Simulation summary

orthorhombic LaScS3 (space group Pnma, #62), -1.5% biaxial strain in the (010) plane
functional: PBE
mean electron mass: 0.53 electron masses

cubic Mg2CuGe (space group F-43m, #216)
functional: PET-OMat-S (machine-learned potential)
remark: without LO-TO splitting
top optical phonon: 266 cm⁻¹

CuC2N2Te2, sheet
functional: LDA
energy of formation: 0.5 eV per atom

tetragonal KIn2CSb (space group P4mm, #99)
functional: PBEsol
energy of formation: 0.5 eV per atom

Al6As (space group R-3m)
functional: PBE
volume: 25 Å³ per atom

hexagonal Hf4GaN3 (space group P6_3/mmc, #194)
functional: PET-OMat-S (machine-learned potential)
shear modulus (Hill average): 118.1 GPa
Young's modulus (Hill average): 293.4 GPa
elastic constant C11: 344.7 GPa
elastic constant C12: 117.5 GPa
elastic constant C13: 117.9 GPa
elastic constant C33: 311.8 GPa

CsNiSi3O8 (space group C2)
functional: PBE+U
lattice constant a: 9.305 Å
lattice constant b: 13.47 Å
lattice constant c: 7.276 Å
β of the conventional cell: 115.4 °

orthorhombic TiTaO4 (space group Cmmm, #65)
functional: PBE
volume: 11 Å³ per atom

monoclinic AuCuSnBi (space group P2/m, #10), +0.8% uniaxial strain along [010]
functional: MACE-MPA-0 (machine-learned potential)
volume: 23 Å³ per atom

WMoO6 (space group Cmm2), at 9 GPa
functional: LDA
computed smallest direct gap: 0.922 eV

trigonal InBNSb (space group P3m1, #156), +2.4% biaxial strain in the (0001) plane, other dimensions held
functional: PET-MAD-S 1.6 (machine-learned potential)
lowest optical phonon at the zone centre (negative if imaginary): 71.31 cm⁻¹

cubic PbHfO3 (space group Pm-3m)
functional: PBEsol
remark: doubtful
hole mass (harmonic mean over directions): 1.610 m_e

hexagonal Ir6PtNi (space group P-6m2, #187)
functional: MACE-MPA-0 (machine-learned potential)
remark: without LO-TO splitting
top optical phonon: 186 cm⁻¹

orthorhombic Ge3Si3N8 (space group Imm2, #44)
functional: PBE+D3
mean electron mass: 0.37 electron masses

thortveitite-type cadmium pyroarsenate, -3.6% uniaxial strain along [001]
functional: PBEsol
longest distance from Cd to its first shell of neighbours: 2.342 Å
mean transverse strain: 1.489 %

rhombohedral InAlP2 (space group R3m, #160), -1.2% uniaxial strain along [11-20]
functional: r2SCAN
lattice constant a: 4.021 Å
lattice constant c: 39.60 Å
density: 3.690 g/cm³
mean distance to the nearest neighbour: 2.423 Å
shortest distance from Al to its first shell of neighbours: 2.355 Å
longest distance from Al to its first shell of neighbours: 2.434 Å